Within hybrid DFT (HSE06), MgCd<sub>2</sub>ZnO<sub>4</sub> (space group R3m, no. 160) (+1.8% shear strain between [0001] and [11-20]) (remark: without LO-TO splitting) is found to have a highest-frequency Γ mode without LO–TO splitting of 615 cm⁻¹.

Within hybrid DFT (HSE06), NaSr<sub>2</sub>InI<sub>2</sub>Br<sub>4</sub> (space group P1, no. 1) (remark: doubtful: it includes the strain energy of another functional's geometry) is found to have a ΔH<sub>mix</sub> relative to NaSr<sub>2</sub>InBr<sub>6</sub> (R3) and NaSr<sub>2</sub>InI<sub>6</sub> (R3) of 5.678 meV/atom.

InSb<sub>3</sub>SeTe<sub>5</sub> (space group R3m, no. 160) was studied in DFT (LDA), where its volume equals 30 Å³/atom.

Within PET-OMat-S+D3(BJ) (machine-learned potential), Y<sub>2</sub>Cl<sub>2</sub>I<sub>3</sub>Br (space group P1, no. 1) (on the lattice of Sc2Cl2I3Br) is found to have a lowest zone-centre optic mode frequency (negative when imaginary) of 43.92 cm⁻¹.